Compound; Case; Theory; Remark; Position of the +1/0 level above the valence-band top of orthorhombic Hf0.5Zr0.5O2 [eV]
V_O–F pair near the orthorhombic Hf0.5Zr0.5O2(100)/amorphous SiO2 heterointerface; in the amorphous SiO2, 5.7 Å away from interface 1; TASK; "one site in one model; the same calculation in HSE06 missed its lab check"; 3.07